Computed values

## LiSnTe2 (I41/amd)
r²SCAN results
formation energy: -0.5 eV per atom